DFT results

Task: estimate the optB88-vdW result for rhombohedral ordered GaTe0.5Se0.5 in R3m.
Answer: min. optical phonon freq. at Γ (imag. as negative) 56.19 cm-1